Calculated properties

r2SCAN+rVV10 gives an unsupported ultrathin film of rutile-phase TiO$_{2}$ (P42/mnm) consisting of 6 cation planes parallel to (110) (2×1, no adsorbates, 1 Zn_Ti + 1 V_O / 38 Å², dopants mid-film) (remark: not checked against measurements) a solution energy (taking up wurtzite ZnO and giving off rutile TiO2) of 1.673 eV per Zn and an absolute change on doping in the vacuum-level difference between the two faces of 0.31 eV.